r2SCAN+U predicts that KAcFe2O6 (Fm-3m) has a theoretical bandgap of 0.0 eV.
GGA-PBE gives Ca₅Ge₃H (I4/mcm) a crystal density of 3.19 g/cc, an energy above the convex hull of competing phases of -9 meV per atom, a cohesive energy of 3.19 eV/atom and a DOS(EF) of 0.76 per eV per atom.
HSE gives GeAs2Te4 (R-3m) a theoretical bandgap of 0.6 eV.
r2SCAN+rVV10 predicts that RbZn₄As₃ (rubidium zinc arsenide) (P6₃/mmc) has a crystal density of 5.30 g/cc, an energy above the convex hull of competing phases of 32 meV per atom and a cohesive energy of 2.44 eV/atom.
HSE gives Li₂BaTe₂ (lithium barium telluride) (P-3m1) a theoretical bandgap of 2.9 eV.
PBEsol+DMFT at 600 K with a fixed double counting gives NiTiS2 (P-3m1) (double counting: fixed, kelvin: 600) a magnetic-ion contribution to the states at the poorer edge of the DMFT gap (0 if there is no gap or a wide band sets it) of 0.0 %.
DD-r2SCANH with spin-orbit coupling predicts that NaBiW₂O₈ (sodium bismuth tungsten oxide) (I-4) has an excess of the smallest direct bandgap over the fundamental bandgap at the DD-r2SCANH level of 0.39 eV.
r²SCAN gives MgAu(CN)₃ (C2/m) a crystal density of 3.80 g/cc, an energy above the convex hull of competing phases of 402 meV per atom and a cohesive energy of 5.27 eV/atom.
r²SCAN predicts that BaRhAsH (P4/nmm) has a crystal density of 6.39 g/cc, an energy above the convex hull of competing phases of 33 meV per atom and a DOS(EF) of 0.36 per eV per atom.
r²SCAN predicts that Ba₂TaMoO₆ (barium tantalum molybdenum oxide) (P-6m2) has a crystal density of 7.33 g/cc, an energy above the convex hull of competing phases of 70 meV per atom and a cohesive energy of 6.39 eV/atom.
r2SCAN+rVV10 gives Tl₂MgPdF₆ (thallium magnesium palladium fluoride) (I4/m) an average volume per atom of 15 Å3/atom.
HSE predicts that Be₃H₄ClF (P1) has an average volume per atom of 12 Å3/atom.
r2SCAN+U predicts that Ni₄CoO₈ (nickel cobalt oxide) (C2/m) has a volumetric swelling on lithium uptake of 1.3 %, a V_avg for Li intercalation of 3.95 V, a mean binding energy of lithium in the interstices of 3.95 eV/atom, a number of Li atoms inserted per formula unit of 1 and a decomposition energy after filling with lithium (negative if stable) of 59 meV per atom.
GGA-PBE predicts that YNiO3 (Pnma) has a theoretical lowest direct bandgap of 0.08 eV.
r2SCAN+rVV10 predicts that K₄Os₂TaNbO₁₂ (I4₁/amd) has an enthalpy of formation of -2.2 eV/atom.
DD-RSH-CAM with spin-orbit coupling gives rock-salt MgSe (Fm-3m) a theoretical bandgap of 3.0 eV. As measured, MgSe (zinc blende, F-43m) has a band gap of 4.05 eV (300 K).